We ran r2SCAN on Zn₃Ni₁₂W [P4/mmm] and found that its average Bader volume of W is 13.0 Å^3, its average Bader volume of Ni is 11.1 Å^3 and its average Bader volume of Zn is 10.5 Å^3.
When Bi₄Sr₁₀O₃ [I4/mmm] is calculated with r2SCAN+rVV10, the enthalpy of formation is -1.71 eV per atom.